Within hybrid DFT (HSE06), the (100) surface plane of Ag<sub>2</sub>InBS<sub>4</sub> [I-4, #82] (5.5 Å thick layer) is found to have a calculated E<sub>gap</sub> of 2.1 eV. Zr<sub>2</sub>TiS<sub>3</sub>Se<sub>3</sub> [R3, #146] was studied in rev-vdW-DF2 (remark: doubtful: the gap is so narrow that the bands may be crossed or inverted), where its calculated E<sub>gap</sub> equals 0.1 eV. The (010) surface plane of Fe<sub>4</sub>Co<sub>3</sub>PtNi<sub>2</sub> [Amm2, #38] (5.4 Å thick layer) was studied in DFT (PBEsol), where its calculated E<sub>gap</sub> equals 0.0 eV. Within hybrid DFT (HSE06), the (110) surface of InGa2As3 [C2221] (11.0 Å film) is found to have a calculated E<sub>gap</sub> of 1.4 eV. Within DFT (r2SCAN), the (010) surface plane of LaSeO<sub>3</sub>F [P-1, #2] (13.4 Å thick layer) is found to have a calculated E<sub>gap</sub> of 4.3 eV. Within LC-ωPBE, CaCu<sub>2</sub>SiSe<sub>3</sub>Te [Cm, #8] is found to have a calculated E<sub>gap</sub> of 6.9 eV. Within hybrid DFT (HSE06), Rh<sub>2</sub>AgSi [P4/mmm, #123] is found to have a calculated E<sub>gap</sub> of 0.0 eV. Within hybrid DFT (HSE06), the (10-10) surface of RuAl6Si2 [P-62m] (11.7 Å film) is found to have a calculated E<sub>gap</sub> of 0.0 eV. Within r2SCAN+SOC, the (101) surface plane of Ti<sub>5</sub>AlPb<sub>2</sub> [I4/mcm, #140] (9.3 Å thick layer) is found to have a calculated E<sub>gap</sub> of 0.0 eV. Ta<sub>3</sub>Te<sub>2</sub>Se<sub>4</sub> [Cm, #8] was studied in HSE06+D3(BJ), where its calculated E<sub>gap</sub> equals 0.0 eV. Within HISS, the (10-10) surface plane of Zr<sub>6</sub>GeBi<sub>2</sub> [P-62m, #189] (6.6 Å thick layer) is found to have a calculated E<sub>gap</sub> of 0.0 eV. Within hybrid DFT (HSE06), NaZn<sub>2</sub>GaO<sub>4</sub> [I-42m, #121] is found to have a calculated E<sub>gap</sub> of 3.3 eV.